Computed values

* isolated neutral Ni–Ba atom pair, lowest-energy state found, zero impact parameter, as a function of c.m. collision energy: scalar-relativistic LDA (remark: not checked against measurements) turning-point distance for a collision energy of 1 eV 1.670 Å, turning-point distance for a collision energy of 3 eV 1.612 Å, turning-point distance for a collision energy of 10 eV 1.483 Å, turning-point distance for a collision energy of 30 eV 1.303 Å, turning-point distance for a collision energy of 100 eV 1.070 Å, turning-point distance for a collision energy of 300 eV 0.860 Å
* isolated neutral He–Pt atom pair, lowest electronic state obtained, classical binary collision, repulsive part of the potential only, energy in the centre-of-mass frame: scalar-relativistic LDA (remark: not checked against measurements) σ$_m$ at 100 eV 1.65 Å², σ$_m$ at 300 eV 0.906 Å², σ$_m$ at 1000 eV 0.401 Å², σ$_m$ at 3000 eV 0.161 Å²
* zincblende Si$_{0.5}$Ge$_{0.5}$ [F$\bar{4}$3m], vanadium in an interstitial position, chemically ordered alloy, total spin moment of 3 μ_B in the +2 charge state and 4 μ_B in the +1 charge state: DD-r2SCAN trap level E$_t$ − E$_v$ (2+/+) 0.41 eV, trap depth E$_c$ − E$_t$ (2+/+) 0.69 eV
* gaseous ZnCpMe, name: (cyclopentadienyl)(methyl)zinc: ωB97M-V without VV10//ωB97X-D3(BJ) (remark: not checked against measurements) rotationally averaged electronic polarisability in the static limit 13.6 Å^3
* ZrO$_2$ (polar orthorhombic Pca2₁) doped with Al on 6.25% of the cation sublattice and charge-balanced by vacancies on 1.56% of O sites, (001)-oriented film at 0% biaxial strain, single Zr$_{30}$Al$_2$O$_{63}$ special quasirandom structure: GGA-PBEsol (remark: not checked against measurements) average clamped static dielectric constant 31.0, clamped out-of-plane dielectric constant of the film (static) 40.6, ε$_∞$ (mean) 5.39, low-frequency dielectric constant along [100], the long axis, at constant strain 22.4, static dielectric constant along b at fixed strain 30.0, low-frequency dielectric constant along [001], the polar axis, at constant strain 40.6
* nickel disilicide (NiSi$_2$), densely packed step exposing a triangular microfacet (step B) on the (111) facet, fluorite structure, unreconstructed, terrace ending in a whole Si-Ni-Si layer, one layer high, from the vicinal (110) surface with terraces 4.4 Å wide, third lowest-energy edge termination in PBEsol at midway chemical potentials, whose least coordinated atom is Si with 3 neighbours, with 1 more Si atom per period than the crystal and its terraces would have: r2SCAN+rVV10 on rescaled PBEsol geometries (remark: this method missed its lab check) formation energy per step period at the center of the chemical potential range bounded by the pure elements 1615 meV, step formation energy β per unit length (chemical potentials halfway between the elemental limits) 424.8 meV/Å, E$_{step}$ per period (Ni-rich, μ_Ni = μ of pure Ni) 1886 meV, E$_{step}$ per period (Si-rich, μ_Si = μ of pure Si) 1343 meV
* gaseous AlCl3(py), name: trichloro(pyridine)aluminium: binary-encounter-Bethe (BEB) theory on Hartree-Fock orbitals with an ωB97M-V threshold (remark: not checked against measurements) total electron-impact ionization cross section at 100 eV 21.9 Å², total electron-impact ionization cross section at 200 eV 17.3 Å², total electron-impact ionization cross section at 500 eV 10.0 Å², total electron-impact ionization cross section at 1000 eV 6.06 Å²
* orthorhombic (oIII, Pca2_1) ZrO$_2$ with 1.56% of its oxygen sites left vacant without charge compensation, 0 GPa, relaxed Zr$_{32}$O$_{63}$ supercell, single domain, 1-axis on the long axis, 3-axis on the polarization vector as defined from cubic fluorite: LDA (remark: not checked against measurements) stiffness tensor element c$_{44}$ 86 GPa, stiffness tensor element c$_{55}$ 94 GPa, stiffness tensor element c$_{66}$ 131 GPa
* Si(001)–HfO$_2$ interface, O atom (bonded to 2 Hf at 1.92 to 1.97 Å with an angle of 154°; 5.1 Å into the amorphous HfO2 from the interface) in a stack: PBEsol ΔSCF on HSE06 geometries (remark: atoms' shifts narrowly missed their lab check; one small model of the interface) O 1s CLS vs. mean BE inside a-HfO$_2$ -0.94 eV, O 1s binding energy shift without final-state screening, measured from the average line inside the amorphous HfO$_2$ -0.84 eV, O 1s final-state shift vs. the mean BE inside the a-HfO$_2$ layer -0.10 eV
* α-germanium, yttrium on a lattice site ($\mathrm{Y_{Ge}}$): DD-RSH-CAM (remark: an unsure finite-size correction; not converged with the cell's size; spin-orbit coupling matters here, and is left out; may be too deep; this method missed its lab check) trap level E$_t$ − E$_v$ (0/-) 0.04 eV, trap depth E$_c$ − E$_t$ (0/-) 0.67 eV
* surface dissociation step Ti(NH$_3$)F$_4$* + * → Ti(NH$_3$)F$_3$* + F* on N/Ti-terminated TiN(100): harmonic transition-state theory on RPBE//rev-vdW-DF2 base-10 logarithm of the forward reaction rate constant in s⁻¹ at 200 °C -4.0, base-10 logarithm of the forward reaction rate constant in s⁻¹ at 300 °C -1.2, base-10 logarithm of the forward reaction rate constant in s⁻¹ at 400 °C 0.7
* HfCl$_4$ on unpassivated, bare Ti(0001), adsorbed as the whole molecule, 0.84 per square nanometre: rev-vdW-DF2 (remark: the program warned about an electronic state; may include a change of the slab's magnetic state; at best metastable, as a reacted form is lower in r2SCAN+rVV10) shortest adsorbate–surface Hf–Ti distance 2.55 Å
* isolated slab with 2 metal-atom layers built from bulk ferroelectric Pca21 Hf$_{0.5}$Zr$_{0.5}$O$_2$ in the (001) orientation, 2 F in place of one O at a substitution density of 2 per 26 Å² on each surface, polar axis [001], Hf and Zr occupying alternate planes, face polarity assigned from the original cut: r2SCAN on r2SCAN+rVV10 geometries (remark: not checked against measurements; the film left that phase as it relaxed, and what it became depends on the search; rough, as the bare film leaves this phase) energy of the exchange reaction between the bare film and HF, evolving H$_2$O, per O replaced by 2 F (negative if exothermic) -2.448 eV
* bond scission of adsorbed CH$_2$CC that gives CHCC* and H* on molybdenum (111): rev-vdW-DF2 (remark: not checked against measurements) ΔE$_{rxn}$ (species adsorbed separately) -0.01 eV
* the reaction CN* → C* + N* on Si-terminated hexagonal MoSi2(10-11): harmonic transition-state theory on r2SCAN+rVV10//rev-vdW-DF2 (remark: the same calculation in rev-vdW-DF2 missed its lab check on barriers; a much lower path may exist) log10 k$_b$ (s⁻¹ per site, unit coverages) at 300 °C -4.6
* H-terminated Si(110) except at the reaction site, reaction SiHCl3(g) → SiHCl2* + Cl* (dissociative adsorption) at two bonded surface atoms (bare Si and bare Si), 1.25 nm² supercell: transition-state theory on HSE06-D3(BJ)//r2SCAN+rVV10 with a CCSD(T) cluster correction (remark: r2SCAN+rVV10 missed its lab check on barriers) lg(k/s⁻¹), adsorbed state → TS, at 800 °C 10.4, lg(k/s⁻¹), adsorbed state → TS, at 1000 °C 10.6
* FeI$_2$(CO)$_3$ → FeI$_2$(CO)$_2$ + CO (gas phase): ωB97M-V//ωB97X-D3(BJ) (remark: not checked against measurements; a ground state's spin is unsure) bond dissociation energy at 0 K 0.18 eV
* [Ge(H$_3$SiO$_4$)(OH)$_3$](aq) + H$_4$SiO$_4$(aq) = [Ge(H$_3$SiO$_4$)$_2$(OH)$_2$](aq) + H$_2$O, ligand, in any protonation state: silicate: DLPNO-CCSD(T)/CBS//B3LYP-D4 plus ωB97M-V/SMD solvation with no outer waters (remark: not checked against measurements, and ωB97M-V/SMD's mean absolute error on binding constants is 8.1 log units) decadic logarithm of K$_{eq}$ at 25 °C -0.4
* tetragonal lead titanium oxide [P4mm], gallium at the titanium position ($\mathrm{Ga_{Ti}}$), atoms exchanged with reservoirs of the pure elements: rev-vdW-DF2 with HSE06 band edges (remark: not checked against measurements) formation energy for E$_F$ in the middle of the band gap 4.20 eV, stable charge state q at midgap E$_F$ -1 e
* Lu- and Nb-codoped o-ZrO$_2$ (Pca2₁), Lu at 12.5% and Nb at 12.5% of the cation sublattice, no applied stress, one quasirandom Zr$_{24}$Lu$_4$Nb$_4$O$_{64}$ supercell, single-domain homogeneous reversal by way of the T phase (P4_2/nmc): r2SCAN+rVV10 (remark: this method missed its lab check; real films switch at far lower fields) intrinsic coercive field from the maximum slope of the switching path, forward 8.2 MV/cm, intrinsic coercive field from the maximum slope of the switching path, backward 9.3 MV/cm
* amorphous HfO2 with 6.7 OH per nm², Si atom (bonded to 4 O, and to O of the surface) of intact adsorbed Si(OEt)4, coverage 0.84 per nm²: r2SCAN ΔSCF on r2SCAN+rVV10 geometries (remark: its lab check passed, but had no case like this; one small patch, and a learned potential made the glass; a bond of the surface opens) Si 2p3/2 core-electron binding energy (CEBE) from the adsorbate-free substrate's vacuum level on a scale anchored to one measured line 107.60 eV
* cyclo[C(CH3)(SiCl2)CHCHCHCH] adsorbed on Si-terminated ZrSi2(021) (axes c < a < b): optB88-vdW//rev-vdW-DF2 (remark: the same calculation in rev-vdW-DF2 missed its lab check) formation energy (gas-phase reference states: CH$_4$, SiH$_4$, HCl, H$_2$) 3.35 eV
* amorphous InGaZnO$_4$, Zn atom (with a share of the trapped electrons; neighbours O at 1.89, 1.98 and 2.00 Å; nearest metal In at 2.68 Å; 2.27 Å from the defect) at an O vacancy holding one H (charge -1; as H on metal; the missing O was bonded to 1 In, 1 Ga and 2 Zn; nearest metals Ga at 2.0 Å, In at 2.1 Å, Zn at 2.3 Å, Zn at 2.4 Å and In at 3.6 Å): LAK on r2SCAN geometries (remark: such values missed their lab check; a learned potential made the glass; it may ionize in a larger cell; metals trap two of the electrons, and in HSE06 such forms are almost never as stable as charge +1) C_Q(⁶⁷Zn) -24.8 MHz, quadrupole asymmetry parameter η 0.34
* the gas-phase dissociative ionization e⁻ + FeF(CO)3 → FeF(CO)2 + CO⁺ + 2 e⁻: r2SCAN-D4//ωB97X-D3(BJ) (remark: not checked against measurements; a ground state's spin is unsure) thermochemical onset at 0 K 14.94 eV
* the reaction chain-C6* → CCCCC* + C* on Al/Sc-terminated Al3Sc(111), chain-C6: a chain of bare carbon atoms: harmonic transition-state theory on optB88-vdW//rev-vdW-DF2 (remark: the same calculation in rev-vdW-DF2 missed its lab check on barriers; an adsorbed atom has sunk below the surface; the surface itself rearranges) log10 k$_b$ (s⁻¹ per site, unit coverages) at 300 °C -2.6
* MnP-type rhodium monosilicide: TASK (remark: not checked against measurements) G/A (ballistic) across (001) 0.240 ×10¹⁵ S/m², G/A (ballistic) across (100) 0.122 ×10¹⁵ S/m², G/A (ballistic) across (010) 0.408 ×10¹⁵ S/m², G/A (ballistic) across (110) 0.360 ×10¹⁵ S/m², G/A (ballistic) across (101) 0.180 ×10¹⁵ S/m², G/A (ballistic) across (011) 0.386 ×10¹⁵ S/m²
* methylated amorphous SiO2 (a model of SiOCH), with 2.8 Si-CH3 and 1.4 OH per nm², carrying the product of Ru(chd)(CO)3 → Ru(chd)(CO)2* + CO, reaction Ru(chd)(CO)2* + H2 → Ru(chd)(CO)2(H2) (which leaves the surface), surface cell area 1.45 nm²: HSE06-D3(BJ)//r2SCAN+rVV10 (remark: not checked against measurements; one patch of a glass that a learned potential made; the slab may have a lower form) activation energy E$_a$ referenced to the adsorbed state 0.35 eV, E$_{TS}$ − E(separated reactants) 0.24 eV, energy of the adsorbed products relative to the separated reactants -0.46 eV, ΔE, separated reactants → separated products 0.16 eV, energy of desorption of the volatile product 0.62 eV
* Al$_{0.83}$Sc$_{0.17}$N (wurtzite), Lu content 4.17% of cation sites, 0 GPa, one Al$_{38}$Sc$_8$Lu$_2$N$_{48}$ quasirandom supercell, spatially uniform +P to −P switching through P6_3/mmc: GGA-PBEsol (remark: not checked against measurements) switching barrier E$_b$ 115.4 meV per formula unit, relative energy of the reversed state (initial state = 0, dopants not redistributed) 0.9 meV per formula unit, P$_s$ = ΔP/2 along the c axis 119.7 μC cm⁻²
* (Ca, Ti) co-doped layered hexagonal AlN with 25% Ca and 25% Ti on the cation sites, layers held flat, unstressed, disorder represented by a single Al$_{24}$Ca$_{12}$Ti$_{12}$N$_{48}$ quasirandom cell: LDA (remark: not checked against measurements) E − E$_{wz}$ 83.8 meV per formula unit
* A-type lanthanum(III) oxide, silver in an interstitial position ($\mathrm{Ag_{i}}$), atoms exchanged with reservoirs of the pure elements: r2SCAN with HSE06 band edges (remark: a lower state may be missing; not checked against measurements) formation energy for E$_F$ in the middle of the band gap 3.27 eV, stable charge state q at midgap E$_F$ 1 e
* gas-phase reaction CH3CH2OH + SiF(OSiH3)3 → HF + Si(OSiH3)3(OCH2CH3), second reactant: a molecular model of a fluoride; surface modeled: silica: ωB97X-D3(BJ) molar activation entropy from infinitely separated reactants along the singlet reaction path at 1 bar and 298 K -207.7 J/(mol K), ZPE contribution to ΔH‡ relative to the separated reactants on the singlet surface 3.4 kJ mol⁻¹
* gas-phase abstraction Ir(EtCp)(chd) + H → Ir(cyclo[C(CHCH3)CHCHCHCH])(chd) + H2, chd: 1,3-cyclohexadiene: transition-state theory with Eckart tunneling on r2SCAN-D4//ωB97X-D3(BJ) (remark: not checked against measurements) log10 of the bimolecular rate constant in cm³/(molecule·s) at 100 °C (high-pressure limit) -9.9, log10 of the bimolecular rate constant in cm³/(molecule·s) at 200 °C (high-pressure limit) -10.1, log10 of the bimolecular rate constant in cm³/(molecule·s) at 300 °C (high-pressure limit) -10.1, log10 of the bimolecular rate constant in cm³/(molecule·s) at 400 °C (high-pressure limit) -10.2